MS1 run on Mo4C3 (I4/mmm, no. 139) (remark: doubtful: it includes the strain energy of another functional's geometry) finished: formation energy = 0.12 eV/atom
GGA-PBEsol run on Cs4KCuO2Te (P4/mmm, no. 123) finished: lowest zone-centre optic mode frequency (negative when imaginary) = 21.10 cm-1